| crystal | space group | case | theory | remark | result |
|---|---|---|---|---|---|
| ordered Si0.5Ge0.3Sn0.2 | R3m | - | DFT (r2SCAN) | without LO-TO splitting | highest Γ-point phonon frequency 482 1/cm |
| Ga2In3As2Sb3 | R3m | - | PET-MAD-S 1.6+D3(BJ) (machine-learned potential) | - | ΔHf -0.26 eV/atom |
| Sc3BC3 | P4/mmm | - | BLYP | - | V/N 12.8 A^3/atom |
| GaRhFeZr | F-43m | +0.75% biaxial strain in the (001) plane | MS-PBEl | - | calculated bandgap energy 0.18 eV |
| HfAl5 | Cmmm | +2% uniaxial strain along [001] | DFT (PBEsol) | - | V/N 16.8 A^3/atom |
| InZn2AgO4 | I-42m | - | hybrid DFT (HSE06) | - | V/N 14.0 A^3/atom |
| NiO2F2 | P-1 | +2.4% uniaxial strain along [010] | r²SCAN+rVV10 | without LO-TO splitting | highest Γ-point phonon frequency 1254 1/cm |
| Sn3La2SiSb2 | Fmmm | - | DFT (PBEsol) | doubtful: the cell and its end members may not have kept one structure | enthalpy of mixing ΔH_mix from the P4/mmm end members LaSn2Sb and LaSi2Sb 25.74 meV/atom |
| AlTiO3 | R-3 | +1% biaxial strain in the (0001) plane, other dimensions held | GAM | - | net magnetic moment μ 0.20 μB per atom |
| ZrHfSe2Te2 | C2/m | - | optB86b-vdW | - | mean density of states in a window of roughly ±0.2 eV centred on EF 0.158 states/eV per atom |
| CdGeSe2 | P4/mmm | - | DFT (r2SCAN) | - | theoretical density 6.302 g/cm3; average nearest-neighbor distance ⟨dNN⟩ 2.824 angstrom; a 3.994 angstrom; unit cell dimension c 5.665 angstrom; average distance from the Ge site to its 6 nearest neighbors 2.827 angstrom |
| NiCoIr10 | I4/mmm | - | vdW-DF2 | - | mean density of states in a window of roughly ±0.4 eV centred on EF 1.119 states/eV per atom; spin polarization near EF -8.93 %; largest on-site spin moment 1.394 Bohr magnetons |